{"formula": "amorphous InGaZnO4", "case": "Ga atom (bonded to 5 O; 3.08 Å from the defect) at interstitial H (charge +1; as a hydroxyl; nearest metals Ga at 2.5 Å, In at 2.7 Å, In at 2.8 Å, Ga at 3.1 Å and In at 3.1 Å)", "xc": "DFT-r2SCAN", "remark": "such values missed their lab check; a learned potential made the glass; the sign means little, as η is near 1", "quadrupole interaction constant C_Q of the ⁷¹Ga nucleus [MHz]": -11.6, "asymmetry η_Q of the quadrupole coupling tensor": 0.95}
{"formula": "α-cristobalite SiO2(101) with 4.9 NH2 per nm²", "case": "band of the wag of NH2 bonded to Si (mixed with the Si-N stretch of NH2 bonded to Si; 2 modes per cell) at the reacting site after the step N-H* + HfCl4 → N-HfCl3* + HCl, 1.6 nm² cell", "xc": "rev-vdW-DF2", "remark": "such values missed their lab check in r2SCAN+rVV10; one of several forms of this termination; the product may have lower forms; less sure, as it couples to atoms that were held", "intensity-weighted mean harmonic frequency [cm^-1]": 605}